One impact of a neutral 25 eV Ar atom on H/Si(111) at 1 ML on top Si sites with 5.2 H atoms per nm² swapped for Br (impinging along the normal, aimed 0.1 Å from the highest Si, with the line 0.11 Å from an H atom 1.5 Å over the top and 0.10 Å from an Si atom in the top level, surface at 0 K, depths below the host's highest atom (above it negative)) was studied in r2SCAN molecular dynamics (remark: one trajectory, not a mean), where its distance from the projectile to its nearest atom (at 1.2 fs) equals 2.95 Å, its distance from the projectile to its nearest atom (at 7.1 fs) equals 2.31 Å, its distance from the projectile to its nearest atom (at 13 fs) equals 1.74 Å, its distance from the projectile to its nearest atom (at 19 fs) equals 1.34 Å, its distance from the projectile to its nearest atom (at 22.1 fs) equals 1.27 Å and its distance from the projectile to its nearest atom (at 26.5 fs) equals 2.04 Å.

Within GGA-PBEsol, sphalerite-type GaN with Zn and W occupying 12.5% and 4.17% of the cation sublattice, respectively (zero pressure, one Ga₄₀Zn₆W₂N₄₈ SQS) (remark: not checked against measurements) is found to have a lattice constant a of 4.524 Å.

The recoil ejection of SiCl from the surface of Si₀.₅Ge₀.₅(100)-(2×1) with one H per dimer atom and 0.8 Cl per nm² substituted for H (single trajectory, recoil energy 8.045 eV, whole SiCl group kicked along the outward surface normal, 3 Si–Ge bonds to the surface, group's Si atom 1.94 Å below the topmost atom, 1.22 nm² cell, 0 K) was studied in r2SCAN molecular dynamics, where its rise of the SiCl (at 128.96 fs) equals 3.53 Å and its rise of the SiCl (at 164.16 fs) equals 4.00 Å.

Pd_{Si} in 4H-SiC (4H polytype, +2 charge state, Si site with 4 C neighbors at 1.89–1.90 Å) was studied in r²SCAN, where its Bader charge of C (mean over 4 atoms 2.0 Å from the defect's centre) equals -1.99 e, its Bader charge of Si (mean over 11 atoms 3.1 Å from the defect's centre) equals 2.73 e and its Bader charge of C (one atom 4.8 Å from the defect's centre) equals -2.68 e.